DFT results

compound & case & theory & remark & normal component of the H$_2$O kinetic energy after 161.8 fs [eV] \\
\hline
rearranged form of bare monoclinic HfO2(001), then modified (added HCl: 11.4 per nm²) & recoil ejection of H2O from the surface, kick along the outward normal to the group H2O as a whole, which has 1 O-Hf bond to the surface and whose O lies 2.31 Å below the highest atom, 1.06 nm² cell at 0 K, one trajectory after a recoil of 1.796 eV & r2SCAN molecular dynamics & may be off, as the trajectory didn't conserve energy well & 0.12 \\